First-principles data

Bi1 Br6 Cd1 Rb1 (No. 149) was studied in PET-OMAD-S (machine-learned potential), where its C44 equals 4.78 GPa, its ν (Hill average) equals 0.338, its longitudinal acoustic velocity (polycrystalline average) equals 1.970 km s⁻¹, its polycrystalline shear wave velocity equals 0.974 km s⁻¹ and its Debye temperature from elastic constants equals 97.09 K.
Within r²SCAN, Ir1 Ta2 (No. 139) is found to have a Debye temperature from elastic constants of 210.6 K.